Calculated properties

## initially bare rutile SnO2(110), after replacing 7.0 O per nm² by S, 1.29 nm² cell
r2SCAN+rVV10 results
remark: from a provisional projection; sensitive to the slab's thickness
ICOHP_avg,before of retained Sn–O back bonds for surface Sn that ends up bonded to 2 added S: -4.45 eV
avg. ICOHP (Sn–O back bonds, intact), after modification, surface Sn bound to 2 added S: -4.23 eV

## α-quartz SiO2(10-10) with 7.6 vicinal silanols per nm², after replacing 2.3 OH per nm² by Cl, in-plane supercell area: 1.31 nm2
r2SCAN+rVV10 results
remark: from a provisional projection
ICOHP_avg,before of retained Si–O back bonds for surface Si that ends up bonded to 1 added Cl: -8.96 eV
avg. ICOHP (Si–O back bonds, intact), after modification, surface Si bound to 1 added Cl: -8.97 eV

## initially clean rutile GeO2(110) with 2.8 O atoms per nm² each replaced by 2 Cl atoms, in-plane supercell area: 1.07 nm2
r2SCAN+rVV10 results
remark: from a provisional projection; sensitive to the slab's thickness
ICOHP_avg,before of retained Ge–O back bonds for surface Ge that ends up bonded to 1 added Cl: -5.55 eV
avg. ICOHP (Ge–O back bonds, intact), after modification, surface Ge bound to 1 added Cl: -5.55 eV

## restructured bare (001) surface of monoclinic ZrO2 following uptake of 5.6 HF per nm², in-plane supercell area: 1.07 nm2
r2SCAN+rVV10 results
remark: a rebuilt layer, which a real surface needn't reach; from a provisional projection
ICOHP_avg,before of retained Zr–O back bonds for surface Zr that ends up bonded to 1 added F: -4.90 eV
avg. ICOHP (Zr–O back bonds, intact), after modification, surface Zr bound to 1 added F: -4.43 eV

## restructured amorphous InGaZnO4 surface bearing OH groups following uptake of 5.2 HCl per nm², in-plane supercell area: 1.16 nm2
r2SCAN+rVV10 results
remark: a rebuilt layer, which a real surface needn't reach; from a provisional projection; one patch of a glass that a learned potential made
average ICOHP of the intact Zn–O back bonds before surface modification (lifted surface Zn bonded to 1 added Cl): -2.15 eV
average ICOHP(Zn–O) after modification over the back bonds that remain intact for a lifted surface Zn bound to 1 added Cl: -2.37 eV

## initially clean α-Al2O3(1-102) surface after adsorption of 8.2 HF molecules per nm², in-plane supercell area: 1.22 nm2
r2SCAN+rVV10 results
remark: from a provisional projection
ICOHP_avg,before of retained Al–O back bonds for surface Al that ends up bonded to 1 added F: -5.00 eV
avg. ICOHP (Al–O back bonds, intact), after modification, surface Al bound to 1 added F: -4.22 eV

## SrO-terminated, hydroxylated and reconstructed tetragonal SrTiO3(001) surface with two-Sr-bridging OH and lattice OH, after exchanging 3.3 OH per nm² for Cl, in-plane supercell area: 1.21 nm2
r2SCAN+rVV10 results
remark: from a provisional projection
ICOHP_avg,before of retained Sr–O back bonds for surface Sr that ends up bonded to 1 added Cl: -0.72 eV
avg. ICOHP (Sr–O back bonds, intact), after modification, surface Sr bound to 1 added Cl: -0.70 eV